Calculated properties

r2SCAN+rVV10 gives an atomically thin sheet of monoclinic CaTlI₃ (P2₁/m) (3 layers) a computed lowest direct bandgap of 3.565 eV.
r²SCAN gives tetragonal Ba₂Al₂P₂N (I4/mmm) a density of states within about 0.4 eV of the Fermi energy of 0.267 states/eV per atom.